{"formula": "bare Ru(0001)", "case": "reaction MoCl5 → MoCl4* + Cl* at a full inhibitor layer of 3-hexyne (bound by hexyne → C6H9* + ½ H2; 3.2 per nm²), 1.57 nm² cell", "xc": "optB88-vdW//r2SCAN+rVV10", "remark": "not checked against measurements; an unconfirmed saddle", "transition-state energy (relative to the separated reactants) [eV]": -0.80, "shift of the transition-state energy by the inhibitor (inhibited less uninhibited surface, each at its best site) [eV]": 4.15}
{"formula": "clean Cu(111)", "case": "reaction [C6H13S]* + HfCp(NMe2)3 → NMe2* + [C6H13S]Hf(C5H5)(NMe2)2 (HfCp(NMe2)3 = (cyclopentadienyl)tris(dimethylamido)hafnium) at a full inhibitor layer of hexanethiol (bound by HexSH → C6H13S* + ½ H2; 6.1 per nm²), less one molecule per cell,, surface cell area 1.48 nm²", "xc": "rev-vdW-DF2//r2SCAN+rVV10", "remark": "not checked against measurements; a lower path may exist; a surface atom is drawn up, over an unknown barrier; an inhibitor lifts off the surface, over an unknown barrier; from a constrained structure, not a true saddle", "transition-state energy (relative to the separated reactants) [eV]": 5.39, "activation barrier (from the adsorbed state) [eV]": 5.91}
{"formula": "methylated amorphous SiO2 as a model for SiOCH, with 2.8 Si–CH3 nm⁻² and 1.4 OH nm⁻²", "case": "reaction O-H* + Ru(acac)2(CO)2 → O-Ru(acac)(CO)2* + Hacac (Ru(acac)2(CO)2 = bis(acetylacetonato)dicarbonylruthenium) at a full inhibitor layer of (dimethylamino)trimethylsilane (bound by SiMe3(NMe2) + H* → SiC3H9* + C2H7N; 0.7 per nm²), surface cell area 1.45 nm²", "xc": "ωB97M-V//r2SCAN+rVV10", "remark": "not checked against measurements; from a constrained structure, not a true saddle; one patch of a glass that a learned potential made; the slab may have a lower form; the top may be a constrained point on the way into the layer", "transition-state energy (relative to the separated reactants) [eV]": 1.06, "shift of the transition-state energy by the inhibitor (inhibited less uninhibited surface, each at its best site) [eV]": 0.86}
{"formula": "clean Mo(110)", "case": "reaction [C6H5N]H* + Mo(NtBu)2(NMe2)2 → [C6H5N]Mo(NtBu)2(NMe2)* + HNMe2 (Mo(NtBu)2(NMe2)2 = bis(tert-butylimido)bis(dimethylamido)molybdenum) at a full inhibitor layer of aniline (bound by aniline → C6H6N* + ½ H2; 2.6 per nm²), surface cell area 1.54 nm²", "xc": "rev-vdW-DF2//r2SCAN+rVV10", "remark": "not checked against measurements; from a constrained structure, not a true saddle", "transition-state energy (relative to the separated reactants) [eV]": 0.97, "activation barrier (from the adsorbed state) [eV]": 1.73}
{"formula": "bare TiN(100)", "case": "reaction [C4H9S]* + MoOF4 → F* + [C4H9S]MoOF3* at a full inhibitor layer of butanethiol (bound by BuSH → C4H9S* + ½ H2; 5.6 per nm²), 1.78 nm² cell", "xc": "optB88-vdW//r2SCAN+rVV10", "remark": "not checked against measurements; from a constrained structure, not a true saddle; the reference layer relaxed to a lower form; the top may be a constrained point on the way into the layer", "transition-state energy (relative to the separated reactants) [eV]": 0.59}
{"formula": "bare a-HfO2", "case": "reaction HfCl4 → HfCl3* + Cl*, surface cell area 1.19 nm²", "xc": "r2SCAN+rVV10", "remark": "this method missed its lab check on barriers; an unconfirmed saddle; one patch of a glass that a learned potential made; other bonds change too", "transition-state energy (relative to the separated reactants) [eV]": -3.68}
{"formula": "amorphous Si3N4 with 4.3 NH2 and 4.3 NH per nm²", "case": "reaction N-H* + HfCp(NMe2)3 → N-Hf(C5H5)(NMe2)2* + HNMe2 (HfCp(NMe2)3 = (cyclopentadienyl)tris(dimethylamido)hafnium) at a full inhibitor layer of butanoic acid (bound by nPrCOOH + NH2* → C4H7O2* + NH3; 4.3 per nm²), 1.16 nm² cell", "xc": "HSE06-D3(BJ)//r2SCAN+rVV10", "remark": "not checked against measurements; from a constrained structure, not a true saddle; its edge-sharing tetrahedra may be unusually reactive; one patch of a glass that a learned potential made; the slab has a lower form", "transition-state energy (relative to the separated reactants) [eV]": 4.96, "activation barrier (from the adsorbed state) [eV]": 5.82, "shift of the transition-state energy by the inhibitor (inhibited less uninhibited surface, each at its best site) [eV]": 5.56}
{"formula": "bare W(110)", "case": "reaction MoF6 → MoF6* (between the inhibitors) at a full inhibitor layer of pyridine (bound by pyridine → C5H4N* + ½ H2; 4.7 per nm²), less one molecule per cell,, 1.48 nm² cell", "xc": "optB88-vdW//r2SCAN+rVV10", "remark": "not checked against measurements; the inhibitors move aside, over an unknown barrier; the top may be a constrained point on the way into the layer", "transition-state energy (relative to the separated reactants) [eV]": -2.01}
{"formula": "clean (111) surface of Cu2O", "case": "ligand transfer O* + SOCl2 → O-SOCl* + Cl*, which hands Cl to a top Cu atom (originally bonded to 1 O), 1.24 nm² supercell", "xc": "RPBE//r2SCAN+rVV10", "remark": "not checked against measurements; a higher saddle may lie on the way; a lower path may exist; the path was followed in a higher electronic state; the saddle covers only a later part of the step; the saddle may be that of another motion", "transition-state energy (relative to the separated reactants) [eV]": -0.51}
{"formula": "amorphous Al2O3 film surface with an areal OH density of 7.2/nm²", "case": "reaction [C2H5O]* + Mo(cht)(CO)3 → [C2H5O]Mo(cht)(CO)2* + CO (Mo(cht)(CO)3 = tricarbonyl(cycloheptatriene)molybdenum) at a full inhibitor layer of ethanol (bound by EtOH + OH* → C2H5O* + H2O; 5.4 per nm²), less one molecule per cell,, surface cell area 1.11 nm²", "xc": "rev-vdW-DF2//r2SCAN+rVV10", "remark": "not checked against measurements; a spectator ligand has slipped on or left its metal; from a constrained structure, not a true saddle; one patch of a glass that a learned potential made; the slab has a lower form", "transition-state energy (relative to the separated reactants) [eV]": 0.69, "activation barrier (from the adsorbed state) [eV]": 1.53}
{"formula": "phosphosilicate glass (PSG) with P:Si = 1:8 (Si32P4O74 model)", "case": "reaction P-O + H2O → P-OH + H-O of one molecule with one P-O bond, one representative bond, r = 1.54 Å, attacked atom P (neighbors O ×4), leaving atom O (neighbors P ×1, Si ×1, bond angle 157°)", "xc": "PBE0-D3(BJ) on r2SCAN+rVV10 geometries", "remark": "barely checked against measurements; the glass is a bond-switching model; probably about 0.2 eV too low, to judge by coupled cluster on molecules; the highest of 2 saddles; the H passes by way of another atom; a higher saddle may lie on the way", "transition-state energy (relative to the free gas and the empty glass) [eV]": 1.43}
{"formula": "amorphous La2Si2O7", "case": "reaction La-O + H2O → La-OH + H-O of one molecule with one La-O bond, at one 2.43 Å bond picked as typical, with the attacked La bonded to 8 O, and the leaving O to 1 Si and 2 La at angles of 108° and 157° to the bond", "xc": "PBE0-D3(BJ) on r2SCAN+rVV10 geometries", "remark": "barely checked against measurements; a learned potential made the glass; other bonds change too; probably about 0.2 eV too low, to judge by coupled cluster on molecules; the search is unsure in glasses with a metal", "transition-state energy (relative to the free gas and the empty glass) [eV]": 0.15, "activation barrier (from the molecule's lowest state beside the bond) [eV]": 0.27}